Computed values

crystal & space group & theory & remark & formation energy [eV/atom] \\
\hline
CdHg2SSe2 & Cmc2_1, #36 & DFT-PBEsol & - & -0.3 \\
Sr2Pb4Te3Se3 & C2/m & DFT-r2SCAN & - & -1.1 \\
SnHfS3 & Pnma, #62 & DFT-PBEsol & - & -1.2 \\
Mg2Hf2Ti & I4/mmm, #139 & DFT-r2SCAN & - & 0.0 \\
MoNi2Cu & P4/mmm & DFT-HSE06 & doubtful: it includes the strain energy of another functional's geometry & 0.1 \\
CoInSn & P4/mbm, #127 & DFT-PBEsol & - & -0.1 \\
AgAu3Al4O8 & Imm2 & revTPSS & doubtful: it includes the strain energy of another functional's geometry & -1.9 \\
MgHg2Te3 & Cmc2_1, #36 & MACE-MPA-0 (machine-learned potential) & - & -0.4 \\
YbMn2Ge2 & I4/mmm, #139 & DFT-HSE06 & doubtful: it includes the strain energy of another functional's geometry & -0.1 \\
Ru8GeSi7 & P4/mmm, #123 & DFT-HSE06 & - & -0.8 \\
Ag2Ga2SeTe3 & C2 & DFT-r2SCAN & - & -0.4 \\
Y3Cu3Al2In & Amm2, #38 & AM05 & doubtful: it includes the strain energy of another functional's geometry & -0.4 \\